Calculated properties

- Be1 S3 Si1 in Pmna, No. 53: r2SCAN lattice thermal conductivity along a at 300 K by the Boltzmann equation in r2SCAN 11.51 W/(m K), lattice thermal conductivity along b at 300 K by the Boltzmann equation in r2SCAN 7.85 W/(m K), lattice thermal conductivity along c at 300 K by the Boltzmann equation in r2SCAN 8.32 W/(m K), free path beyond which half of the heat is carried at 300 K by the Boltzmann equation in r2SCAN 68.5 nm, mean lattice thermal conductivity with one isotope of each element at 300 K by the Boltzmann equation in r2SCAN 9.43 W/(m K), share of the heat-carrying phonons' scattering that is by four-phonon collisions at 300 K by the Boltzmann equation in r2SCAN 8.7 %